When Zr6GeBi2 in P-62m, no. 189 is calculated with PBEsol, the lowest ω_opt(Γ) (< 0 if imaginary) is 74.01 cm⁻¹.

When RhPt3In in Cmcm is calculated with PBEsol, the lowest ω_opt(Γ) (< 0 if imaginary) is 60.41 cm⁻¹.

We ran PBEsol on Ti3Ta2Ru4Co in P4mm and found that its lowest ω_opt(Γ) (< 0 if imaginary) is 53.53 cm⁻¹.

When InGa2Te2Se in Cm, no. 8 is calculated with PET-MAD-S 1.6+D3(BJ) (machine-learned potential), the lowest ω_opt(Γ) (< 0 if imaginary) is 37.56 cm⁻¹.

When VCo8 in I4/mmm, no. 139 is calculated with PBEsol (remark: doubtful), the lowest ω_opt(Γ) (< 0 if imaginary) is 176.3 cm⁻¹.

When Ca4PtAu in P4/mmm, no. 123 is calculated with PET-OMat-S (machine-learned potential), the lowest ω_opt(Γ) (< 0 if imaginary) is 66.22 cm⁻¹.

We ran r2SCAN on Co7Pt3 in C2/m, no. 12 and found that its lowest ω_opt(Γ) (< 0 if imaginary) is 79.63 cm⁻¹.

When KRuO3 in R-3m is calculated with PBEsol, the lowest ω_opt(Γ) (< 0 if imaginary) is -57.74 cm⁻¹.

When PbSbO2I in P21/m, no. 11 is calculated with PBEsol, the lowest ω_opt(Γ) (< 0 if imaginary) is 50.45 cm⁻¹.

We ran PBEsol on Y2Cu2Ga in Immm, no. 71 and found that its lowest ω_opt(Γ) (< 0 if imaginary) is 109.0 cm⁻¹.

When VGaO3 in Cmcm, no. 63 is calculated with PBEsol (remark: not the ground state), the lowest ω_opt(Γ) (< 0 if imaginary) is 72.24 cm⁻¹.

When ordered WSe0.5Te1.5 in P2/m, no. 10 is calculated with rVV10, the lowest ω_opt(Γ) (< 0 if imaginary) is 19.53 cm⁻¹.

We ran PBEsol on Co2Ni3Cu2 in I4mm, no. 107 and found that its lowest ω_opt(Γ) (< 0 if imaginary) is 93.35 cm⁻¹.

We ran SevenNet-0+D3(BJ) (machine-learned potential) on NaCuF3 (sodium copper trifluoride) in Pnma, no. 62 (remark: doubtful: it relaxed to a cell whose proportions differ from the given one's by over 8%) and found that its lowest ω_opt(Γ) (< 0 if imaginary) is 64.40 cm⁻¹.

We ran PBEsol on Fr2ScAgCl6 in Fm-3m and found that its lowest ω_opt(Γ) (< 0 if imaginary) is 40.17 cm⁻¹.

We ran PBEsol on Pt3AgCu8 in C2/m, no. 12 and found that its lowest ω_opt(Γ) (< 0 if imaginary) is 52.89 cm⁻¹.

When ordered Y2Si0.5Ge0.5S in I-4m2, no. 119 is calculated with MACE-MPA-0 (machine-learned potential), the lowest ω_opt(Γ) (< 0 if imaginary) is 87.29 cm⁻¹.

When AgTeF6 in Fm-3m is calculated with PET-MAD-S 1.6 (machine-learned potential), the lowest ω_opt(Γ) (< 0 if imaginary) is 35.92 cm⁻¹.

When Mn2Ni4Zn3 in C2/m, no. 12 is calculated with PBEsol, the lowest ω_opt(Γ) (< 0 if imaginary) is 106.8 cm⁻¹.

We ran PET-OMat-S (machine-learned potential) on ordered Cd0.25Hg0.25Zn0.5Te in Cm, no. 8 and found that its lowest ω_opt(Γ) (< 0 if imaginary) is 23.71 cm⁻¹.

We ran SevenNet-l3i5 (machine-learned potential) on VRh3Ga2 in P4/mmm, no. 123 and found that its lowest ω_opt(Γ) (< 0 if imaginary) is 49.90 cm⁻¹.

We ran SevenNet-l3i5 (machine-learned potential) on HfNiGe in F-43m, no. 216 and found that its lowest ω_opt(Γ) (< 0 if imaginary) is 156.0 cm⁻¹.

When Sc3SeS2 in Immm, no. 71 is calculated with PBEsol, the lowest ω_opt(Γ) (< 0 if imaginary) is 82.84 cm⁻¹.

We ran PBEsol on Fe2Rh6B in Fm-3m, no. 225 and found that its lowest ω_opt(Γ) (< 0 if imaginary) is 84.54 cm⁻¹.